First-principles data

Formula; Symmetry; Case; Functional; Remark; A_iso(²⁹Si) [MHz]; Axial spin-dipolar term b of the ²⁹Si A-tensor (A∥ = a_iso + 2b) [MHz]
diamond cubic Si; Fd-3m; interstitial F next to interstitial O, charge 0, spin 1/2, about Cs symmetry, nucleus: Si with 4 Si at 2.33 to 2.36 Å, 5.45 Å from the atom with the most spin; hybrid DFT (HSE06); "this charge is never the stable one; the isotropic part lacks core polarization"; -20.7; -0.88